Simulation summary

Calculations on the (311) surface of Ni7BeSi16 (Fm-3m) (no spin) with DFT-r2SCAN yield an E_surf of 1.4 J m⁻².
Calculations on the (112) surface of CuCd2AlS4 (I-42m) with DFT-r2SCAN yield an E_surf of 0.7 J m⁻².
Calculations on the (110) surface of cubic SrTiO3 (Pm-3m) with r2SCAN+rVV10 yield an E_surf of 1.4 J m⁻².
With r2SCAN+rVV10, we obtain for a (110)-oriented AgAlCdTe3 surface (I-42d) an E_surf of 0.4 J m⁻².
Calculations on a (10-10)-oriented BiO3Tm surface (R3c) with DFT-r2SCAN yield an E_surf of 1.0 J m⁻².
Calculations on a (110)-oriented ordered CdTe0.25Se0.25S0.5 surface (I-42m) with r2SCAN+rVV10 yield an E_surf of 0.5 J m⁻².
Calculations on a (001)-oriented C3CrNbSc2 surface (Cmcm) (spin-unpolarized) with DFT-r2SCAN yield an E_surf of 1.6 J m⁻².
With r2SCAN+rVV10, we obtain for a (40-1)-oriented ordered CdSnSb0.5As1.5 surface (C2) an E_surf of 0.7 J m⁻².
Calculations on a (151)-oriented Al2Sc surface (Cmmm) with DFT-r2SCAN yield an E_surf of 1.4 J m⁻².
Calculations on a (021)-oriented ordered Mg0.125Zn1.875SiO5 surface (P1) with DFT-r2SCAN yield an E_surf of 0.7 J m⁻².
Calculations on a (10-10)-oriented BaLiP surface (P6_3/mmc) with r2SCAN+rVV10 yield an E_surf of 0.7 J m⁻².
Calculations on a (011)-oriented Ag2AsCuO4 surface (P1) with DFT-r2SCAN yield an E_surf of 0.5 J m⁻².